Within r²SCAN on r²SCAN+rVV10 geometries, a C atom (bonded to 4 C; C-C 1.51 to 1.54 Å) of gaseous 2,2,6,6-tetramethyl-3,5-heptanedione (enol) (Hthd) (isolated molecule) is found to have a Bader charge of C (ground state) of 0.09 e and a Bader charge of C (with the core hole, counting its charge) of -1.00 e.
Within r²SCAN+rVV10, cluster of 3 Al atoms on Mo(110) (lowest flat-lying form) is found to have a shortest Al-Al distance within the cluster of 2.65 Å, a shortest distance to a surface Mo atom of 2.59 Å, a net Bader charge on the cluster of 1.32 e, a net Hirshfeld spin moment on the cluster of 0.0 μB and an adhesion energy against the free cluster frozen in this shape (positive if bound) of 9.40 eV.
Within CCSD(T)//ωB97X-D3(BJ), the gas-phase dissociative ionization e⁻ + BH3(NMe3) → BH2(NMe3)⁺ + H + 2 e⁻ (remark: not checked against measurements) is found to have a thermochemical threshold energy at 0 K of 9.47 eV.
CH$_3$O(a) → HCHO(a) + H(a) on the Al-terminated (110) face of Al$_3$Ti was studied in RPBE//rev-vdW-DF2 (remark: not checked against measurements), where its reaction energy (each species adsorbed separately) equals 1.20 eV.
the (212) twin boundary in rutile TiO2 was studied in PBEsol (remark: from thin grains and few k-points, so it can be tenths of an eV off; the two grains' band edges are offset, which narrows the gap; may depend on the cell's size), where its highest occupied level relative to the bulk valence band maximum equals -0.13 eV and its lowest empty level relative to the bulk conduction band minimum equals 0.11 eV.
An O atom (bonded to 2 In and 1 Zn; 3.72 Å from the defect) at an O vacancy holding two H (charge +2; as one H on metal and a hydroxyl; the missing O was bonded to 3 In and 1 Zn; nearest metals Zn at 1.9 Å, In at 2.1 Å, In at 2.2 Å, In at 2.4 Å and In at 3.6 Å) in amorphous In-Ga-Zn oxide (In:Ga:Zn = 4:1:1) was studied in HSE06 on r²SCAN geometries (remark: such values missed their lab check; a learned potential made the glass), where its quadrupole coupling C_Q of ¹⁷O equals 4.64 MHz.
wurtzite AlN with Cr on 4.17% of the cation sites (stress-free, one quasi-random Al46Cr2N48 cell, uniform polarization reversal through the layered hexagonal structure) was studied in PBEsol (remark: not checked against measurements), where its switching barrier equals 161.9 meV per formula unit and its energy of the reversed state relative to the start, with the dopants left in place equals 0.0 meV per formula unit.
An O atom (bonded to 1 Ga and 3 Zn; 3.87 Å from the defect) at an O vacancy holding two H (charge 0; as two H on metals; the missing O was bonded to 4 In; nearest metals In at 2.1 Å, In at 2.3 Å, In at 2.3 Å, In at 2.5 Å and Zn at 3.5 Å) in a-InGaZnO$_4$ at a low density of 5.53 g/cm³ was studied in r²SCAN (remark: such values missed their lab check; a learned potential made the glass; the structure isn't a minimum in HSE06), where its quadrupole coupling C_Q of ¹⁷O equals 4.12 MHz and its field-gradient asymmetry η equals 0.69.
A substitutional barium impurity at the gallium site (Ba$_{Ga}$) in zinc blende gallium monoarsenide (F$\bar{4}$3m) (charge -1, Ba relaxed off the site) was studied in PBEsol (remark: its small supercell probably lowers the symmetry; from a small supercell, whose images affect the defect strongly; rough, as an atom is too loosely held to be harmonic), where its stretching force constant between Ba and As (the 3 nearest As among the neighbors of Ba and of its starting site) equals 4.7 eV/Å² and its stretching force constant between Ba and As (the 4th nearest As among the neighbors of Ba and of its starting site) equals 4.9 eV/Å².
Within HSE06 (relaxed in HSE06), O at an interstitial site in amorphous In-Ga oxide (In:Ga = 1:5 at. ratio) (at a site where it rests at charge 0 as a peroxide ion, with O bonded to Ga at 1.94 Å, Ga at 1.95 Å, and O bonded to Ga at 1.94 Å, Fermi level at the conduction band minimum, against ½O2) (remark: a learned potential made the glass; not checked against measurements, and a related check on crystals missed; one site in one model) is found to have a formation energy (charge 0) of 1.16 eV and a formation energy (charge -1) of 0.36 eV.
Within rev-vdW-DF2, H$_2$O(ads) on Mo$_3$Si(110) with Si termination is found to have a shortest bond from adsorbate O to surface Mo of 2.34 Å and a O-H bond length within the adsorbate of 0.98 Å.
Within rev-vdW-DF2, an adlayer of tmm on Al-terminated RuAl(100) (1.07 nm² cell, tmm: trimethylenemethane) (remark: not checked against measurements; a forced packing, past saturation) is found to have a mean formation energy per adsorbate (4.7 per nm², against CH4(g) and H2(g)) of 3.83 eV and a mean formation energy per adsorbate (5.6 per nm², against CH4(g) and H2(g)) of 4.52 eV.